Computed values

Q: What does GGA-PBEsol give for BiGaO2S [P4mm]?
A: The enthalpy of formation is -1.28 eV atom⁻¹.

Task: estimate the GGA-PBEsol result for Zr3C2N [P-3m1].
Answer: frequency of the lowest Γ-point optical mode (negative values denote imaginary frequencies) 143.7 cm^-1

Task: estimate the vdW-DF3-opt2 result for Hg3ZnTe4 [Amm2] (at 2 GPa) (remark: without LO-TO splitting).
Answer: top zone-centre optical mode 174 cm^-1

Q: What does GGA-PBEsol give for MgIn2SnN4 [I-42m]?
A: The enthalpy of formation is -0.20 eV atom⁻¹.